{"formula": "V_O in amorphous In-Al-Zn-O (In:Al:Zn = 3:1:2 at. ratio)", "case": "site-averaged value", "xc": "DD-PBE0", "remark": "a learned potential made the glass; not checked against measurements; in r2SCAN it would probably ionise first at most sites; a larger cell would probably lower r2SCAN's barrier at most sites", "lowest single-hop barrier (charge 0, the vacancy moves) [eV]": 1.61}